DFT results

hexagonal GeSb2Te4 (R-3m), freestanding sheet, N = 2 layers / DFT (LDA) / CBM depth below vacuum 3.66 eV
R8 Si, (11-20) surface plane, hydrogen-terminated film, 16.4 Å thick / DFT (PBEsol) / calculated minimum direct band gap 0.167 eV; vs lab value: bulk Si (phase not stated): smallest direct gap 3.4 eV (4 K)
Tl3SbS3 (R3m), Te substituting for S, 1 in 12 / r²SCAN+rVV10 (remark: doubtful: it includes the strain energy of another functional's geometry) / ΔE_sub 0.71 eV
HfPdAl (F-43m), Ag substituting for Pd, 6.25% Ag / DFT (PBEsol) (remark: doubtful) / DOS near E_F (about ±0.4 eV) 1.080 states/eV per atom
ordered In0.5Ga0.25Al0.25Sb (Cm) / DFT (PBE) / mass density 5.094 g/cm^3 / mean NN distance 2.737 Å / lattice parameter a 15.05 Å / cell parameter along the b axis 4.541 Å / unit-cell parameter c 7.880 Å / cell angle beta (conventional cell) 99.94 degrees
zinc-blende InP (F-43m) / DFT (PBEsol) / lattice parameter a 5.869 Å / mass density 4.789 g/cm^3 / mean NN distance 2.542 Å / separation of the closest pair of atoms 2.542 Å; vs lab value: a = 5.869 Å (zincblende, table headed low temperature), density 4.787 g/cm³ (300 K)
MnV3Ta2 (R-3m), Ti on the Ta site, dopant: Ti, 12.5% / DFT (PBEsol) / DOS near E_F (about ±0.4 eV) 0.618 states/eV per atom
Ni2LaB2C (I4/mmm) / DFT (PBEsol) / DOS near E_F (about ±0.2 eV) 0.367 states/eV per atom
H2MnO2, freestanding sheet / RPBE / maximum atom-resolved spin moment 4.636 μ_B
ordered GaP0.5Sb0.5 (R3m), neutral antisite Sb on the P sublattice, 28 atoms per supercell, pure elements as reference / PET-OMat-S (machine-learned potential) / energy of formation 0.30 eV
Nb2GeSe (Imm2), (100) surface, 5.2 Å film / DFT (PBE) / DOS near E_F (about ±0.2 eV) 1.122 states/eV per atom
ordered MoS1.25Se0.75 (Pm) / PBE+D3(BJ) / enthalpy of formation -0.88 eV per atom
GeSiN2O (P2_1) / DFT (PBEsol) / enthalpy of formation -1.21 eV per atom
ordered W0.5Mo0.5Se2 (Pmmn), freestanding sheet, N = 2 layers / optB88-vdW / hole eff. mass (directional harmonic avg.) 1.270 m_0
NaScN2I2 (P4/mbm) / DFT (PBEsol) / lattice parameter a 8.078 Å / unit-cell parameter c 5.205 Å
Fe3Co2Ni (Cmmm) / r²SCAN+rVV10 / DOS near E_F (about ±0.2 eV) 0.776 states/eV per atom / spin polarization ratio near the Fermi energy -65.16 % / maximum atom-resolved spin moment 3.041 μ_B